Computed values

Q: What does DFT-PBEsol give for rutile-type TiO2 with 1 Sc and 1 V substituted on the Ti sublattice per 16-formula-unit cell (lowest arrangement found, stress-free, space group Cm, the ideal rutile cell's axes a ≤ b) (remark: the same calculation in PBEsol on the r2SCAN+rVV10 structure missed its lab check)?
A: The optical permittivity along a is 7.12, the optical permittivity along b is 7.12 and the optical permittivity along c is 8.45.

Q: What does r2SCAN molecular dynamics give for the recoil ejection of TiO2 from the surface of initially clean TiN(100) in which N is replaced by 2 O, 1.4 per square nanometre (kick along the outward normal to the group TiO2 as a whole with ligands that it shared with its neighbours, which has 4 Ti-N and 4 O-Ti bonds to the surface and whose Ti lies 1.65 Å below the highest atom, 0.71 nm² cell at 0 K, one trajectory after a recoil of 13.15 eV)?
A: The force pulling the TiO2 back (at 9.37 fs) is 4.15 eV/Å, the force pulling the TiO2 back (at 19.65 fs) is 5.07 eV/Å, the force pulling the TiO2 back (at 31.22 fs) is 4.54 eV/Å, the force pulling the TiO2 back (at 44.32 fs) is 3.18 eV/Å, the force pulling the TiO2 back (at 59.04 fs) is 1.85 eV/Å and the force pulling the TiO2 back (at 77.97 fs) is 2.27 eV/Å.

Task: estimate the DFT-r2SCAN result for Pd on Zr's site in Pb2ZrTiO6 [R3m] (remark: the spin is unsure).
Answer: unpaired electrons (charge 0) 0.0, unpaired electrons (charge -2) 2 and unpaired electrons (charge -4) 0.0

Q: What does LAK ΔSCF on r2SCAN geometries give for a Ga atom (neighbours O at 1.83, 1.87, 1.97, 1.99 and 2.03 Å; nearest metal Ga at 2.92 Å; 2.38 Å from the defect) at interstitial H (charge +1; as a hydroxyl; nearest metals Ga at 2.3 Å, Ga at 2.4 Å, Ga at 2.5 Å, Ga at 2.6 Å and Ga at 3.4 Å) in amorphous gallium zinc oxide with an atomic Ga:Zn ratio of 5:1 (remark: not checked against measurements; a learned potential made the glass; includes a lasting rearrangement of the glass; without the cell's charged background, about 0.2 eV higher per unit of positive charge)?
A: The core-level Ga 2p binding-energy shift (relative to its element's mean in the defect-free film) is 0.17 eV.

Q: What does detailed balance with unit sticking on RPBE//rev-vdW-DF2 give for CH2CO on Rh(100) (remark: the same calculation in rev-vdW-DF2 missed its lab check on binding energies)?
A: The log10 of the desorption rate constant in s⁻¹ (200 °C) is 5.8, the log10 of the desorption rate constant in s⁻¹ (300 °C) is 7.9 and the log10 of the desorption rate constant in s⁻¹ (400 °C) is 9.4.

Task: estimate the DFT-HSE06 result for phosphorus occupying an indium lattice site near the interface of Al2O3 on In-terminated InP(001) (8.6 Å into the InP from interface 2, the lower cation-terminated (001) face of InP against Al2O3, at a site bonded to 4 P, Fermi level at the VBM of InP, against black P and tetragonal In) (remark: one site in one model; a hybrid's energy for a metal is a doubtful reference; not checked against measurements).
Answer: formation energy (charge +1) 1.77 eV, formation energy (charge 0) 2.82 eV and formation energy (charge -1) 4.53 eV

Q: What does harmonic transition-state theory on r2SCAN+rVV10//rev-vdW-DF2 give for the reaction Si3H8* → SiH3SiH2SiH2* + H* on Si-terminated NbSi2(10-12) precovered with 3.9 N(CH3)2 per nm² (1.53 nm² cell) (remark: the same calculation in rev-vdW-DF2 missed its lab check on clean surfaces' barriers; an adsorbed state may be short-lived; it may split as it lands; the surface itself rearranges; the layer rearranges into a higher form than its reference, and a lower one may exist)?
A: The log10 of the forward rate constant in s⁻¹ (200 °C) is 11.8, the log10 of the forward rate constant in s⁻¹ (300 °C) is 11.4 and the log10 of the forward rate constant in s⁻¹ (400 °C) is 11.1.

Task: estimate the r2SCAN+rVV10//rev-vdW-DF2 result for the reaction CCHCHCC* → CHCHCC* + C* on Al/Ru-terminated RuAl(110) (remark: the same calculation in rev-vdW-DF2 missed its lab check; the slab's lower magnetic state isn't used).
Answer: activation barrier from the adsorbed reactant 1.41 eV

Q: What does HISS give for a germanium vacancy close to the interface between SiO2 and Si0.5Ge0.5(001) strained to the Si lattice constant (2.0 Å into the Si0.5Ge0.5 from interface 2, at a site bonded to 1 Ge + 3 Si) (remark: one site in one model; one charge is only metastable; the defect moves or rebonds away from this site; a nearby site is lower; a lower state of another sort isn't counted; includes a wider rearrangement of the stack; its rebonding leaves an atom further out short of a bond; not converged with the cell's size; the same calculation in HSE06 missed its lab check)?
A: The transition level above valence band of Si0.5Ge0.5 (-2/-3) is 1.12 eV.

Q: What does r2SCAN-D4//ωB97X-D3(BJ) give for the gas-phase dissociative electron attachment e⁻ + VCl3(OSiMe3) → VCl3 + OSiMe3⁻ (remark: not checked against measurements)?
A: The thermochemical threshold energy at 0 K is 1.46 eV.

Q: What does HSE06+D3(BJ)//r2SCAN+rVV10 give for a 4-atom Nb cluster on hydroxylated α-Al2O3(0001), with 15.3 bridging OH per nm² (unreacted with the surface) (remark: the same calculation in r2SCAN+rVV10 missed its lab check; may include a change of the surface itself; rests on an intact structure that is metastable against reacting with the surface)?
A: The energy of the heaped or upright form less the flat-lying form is 0.03 eV.

Task: estimate the r2SCAN+rVV10 result for the reaction O-Mn(EtCp)* + N2H4 → O-Mn(NHNH2)* + EtCpH (co-reactant's ligand exchange; following O-H* + Mn(EtCp)2 → O-Mn(EtCp)* + EtCpH; the grafted Mn is bonded to one O and one OH of the surface) on hydroxylated α-cristobalite SiO2(101) with 4.9 single silanols per nm² (1.63 nm² cell).
Answer: Bader charge of the reacting Mn atom at the transition state 1.44 e, Bader charge of the reacting N atom at the transition state -0.85 e and Bader charge of the reacting H atom at the transition state 0.29 e

Q: What does r2SCAN+rVV10 give for GaN(10-10):NH2,H (one NH2 per top Ga, one H per top N) + 8.1 HF nm⁻² (0.99 nm² cell)?
A: The mean Bader charge (added F bonded to 1 Ga) is -0.79 e and the mean F-Ga bond length (added F bonded to 1 Ga) is 1.855 Å.

Q: What does ωB97M-V//ωB97X-D3(BJ) give for the gas-phase reaction RhCl3 + CH3SH → Rh(CH3S)Cl2 + HCl (remark: this method missed its lab check on transition metals' reaction enthalpies; a ground state's spin is unsure)?
A: The reaction enthalpy at 298 K is -74.9 kJ/mol, the Gibbs energy of reaction at 100 °C and 1 bar is -74.4 kJ/mol, the Gibbs energy of reaction at 200 °C and 1 bar is -74.2 kJ/mol, the Gibbs energy of reaction at 300 °C and 1 bar is -74.1 kJ/mol and the Gibbs energy of reaction at 400 °C and 1 bar is -74.1 kJ/mol.

Q: What does DFT-r2SCAN give for diffusion of the pair of substitutional Cu and a vacancy on Al sites along the Σ11 (113)[1-10] symmetric tilt grain boundary in L12 Al3Sc (remark: not checked against measurements; a lower path may exist)?
A: The migration barrier (along [1-10]) is 0.90 eV, the migration barrier (along [33-2]) is 1.35 eV, the migration barrier in the easiest direction minus the bulk's is -0.25 eV and the migration barrier in the easiest direction minus the bulk's, plus the segregation energy is -0.17 eV.

Q: What does r2SCAN-D4/SMD//B3LYP-D4 give for the reaction H2O2 + GeF2(OH)(GeH3) → H2O + GeF2(OH)(OGeH3) in aqueous solution (undissociated molecules at 1 mol/L in pure water, no explicit solvent) (remark: checked against only a few measurements)?
A: The Gibbs energy of reaction at 25 °C is -335.6 kJ/mol.

Task: estimate the PBEsol (partly with r2SCAN force constants) + T-matrix and Boltzmann transport result for Ta on Ga's site in zinc-blende GaSb [F-43m] (neutral, 2 unpaired electrons, 1e20 defects/cm³) (remark: the same calculation in r2SCAN missed its lab check; leaves out scattering by the defect's spin or reorientation; the host's gap nearly or wholly closes in this functional; sensitive to a small gap between the defect's levels).
Answer: lattice thermal conductivity at 300 K (free paths limited by boundaries to 20 nm) 3.09 W/(m K), lattice thermal conductivity at 300 K (free paths limited by boundaries to 100 nm) 5.62 W/(m K) and lattice thermal conductivity at 300 K (free paths limited by boundaries to 1000 nm) 9.41 W/(m K)

Task: estimate the RPBE on r2SCAN geometries result for a rhenium dopant on an osmium site (Re_Os) in OsAl [Pm-3m, cubic] (remark: not checked against measurements).
Answer: solution energy (against bulk Re and bulk Os) 0.70 eV

Task: estimate the LAK on r2SCAN geometries result for Nb_Zn-doped MgZnO2 (Pmc21) at 12.5% site fraction, 2.6×10²¹ Nb/cm³ (ordered alloy, periodic array of neutral dopants, at the undoped r2SCAN lattice, site symmetry m, no spin-orbit coupling) (remark: not checked against measurements; the host is distorted throughout the cell; another form is close in energy, and other methods may prefer it).
Answer: calculated mean energy of the minority-spin impurity band in the gap (above the valence band edge) 2.79 eV, calculated bottom of the minority-spin impurity band in the gap (above the valence band edge) 2.21 eV, calculated top of the minority-spin impurity band in the gap (above the valence band edge) 2.99 eV, filling of the minority-spin impurity band in the gap 100 %, share on Nb of the minority-spin impurity band in the gap 3 % and share on Nb's neighbors of the minority-spin impurity band in the gap 2 %

Task: estimate the HISS result for an O vacancy near the Si4O5N2-on-Si(001) interface after N addition to the defect (0.3 Å into the amorphous Si4O5N2 from interface 1) (remark: one site in one model; shallow levels aren't counted).
Answer: stable charge with the Fermi level at the VBM of Si 1 e and stable charge with the Fermi level at the CBM of Si -1 e

Task: estimate the HSE06 on r2SCAN geometries result for a Zn atom (with a share of the trapped electrons; neighbours O at 1.93 and 2.16 Å; nearest metal Zn at 2.41 Å; 1.53 Å from the defect) at an O vacancy with one H 2.2 Å away (charge -1; as H on metal; the missing O was bonded to 1 Ga and 3 Zn; the metals nearest to the vacant site are Zn at 1.5 Å, Zn at 1.9 Å, Zn at 2.1 Å, Ga at 2.3 Å and Ga at 3.4 Å) in amorphous gallium zinc oxide with an atomic Ga:Zn ratio of 1:1 (remark: such values missed their lab check; a learned potential made the glass; the structure isn't a minimum in HSE06; metals trap two of the electrons).
Answer: quadrupole coupling C_Q of ⁶⁷Zn -38.6 MHz and field-gradient asymmetry η 0.68

Task: estimate the PBEsol on r2SCAN geometries result for zinc diffusing by the vacancy mechanism in Pd2Si (palladium silicide) [P-62m, hexagonal] (on Pd's site, paired with a vacancy of Pd) (remark: the same calculation in r2SCAN missed its lab check).
Answer: activation energy of diffusion at a fixed vacancy concentration 1.17 eV

Q: What does DFT-HSE06 give for N_O near the SiO2/Al0.25Ga0.75N polar-face interfaces (2.2 Å into the amorphous SiO2 from interface 1, the metal face, (0001), of Al0.25Ga0.75N against SiO2, at a site bonded to 2 Si) (remark: one site in one model; one charge is only metastable; includes a wider rearrangement of the stack; this method missed its lab check; includes rebonding)?
A: The vertical level above valence band of Al0.25Ga0.75N (charge -2 to -1) is 3.48 eV, the relaxation energy after the vertical transition (charge -2 to -1) is 1.56 eV and the mass-weighted displacement ΔQ between the charge states (-1/-2) is 16.6 amu^½ Å.

Q: What does DFT-r2SCAN give for the beryllium–magnesium complex (Be_In–Mg_In) in InP (indium phosphide) (charge 0, Cs symmetry, atom: the defect's Be, with 4 P as neighbours) (remark: the defect has a further local mode, which wasn't calculated; further local modes may be missing)?
A: The single-atom (Einstein) wavenumber (stiffest axis, with all other atoms held) is 523 cm-1, the single-atom (Einstein) wavenumber (middle axis, with all other atoms held) is 497 cm-1 and the single-atom (Einstein) wavenumber (softest axis, with all other atoms held) is 313 cm-1.